With DFT (r2SCAN), we obtain for CaAlGeF (P4/nmm, #129) a mean Bader charge (Ca) of 1.60 e, a mean Bader charge (Al) of 1.77 e, a mean Bader charge (Ge) of -2.49 e and a mean Bader charge (F) of -0.88 e. Calculations on BaSrPtGa (R3m, #160) with r2SCAN+rVV10 yield a mean Bader charge (Ba) of 0.93 e, a mean Bader charge (Sr) of 0.92 e, a mean Bader charge (Pt) of -1.69 e and a mean Bader charge (Ga) of -0.16 e. With DFT (r2SCAN), we obtain for trigonal GdH$_3$ a mean Bader charge (Gd) of 1.87 e and a mean Bader charge (H) of -0.62 e. With r2SCAN+rVV10, we obtain for RbKCdBr4 (P21/m) a mean Bader charge (Rb) of 0.86 e, a mean Bader charge (K) of 0.85 e, a mean Bader charge (Cd) of 0.98 e and a mean Bader charge (Br) of -0.67 e.